Compound & Symmetry & Case & Functional & γ_surf [J m⁻²] \\
\hline
CuSn₂As₃ & Cc, No. 9 & (010) surface plane & r²SCAN+rVV10 & 0.78 \\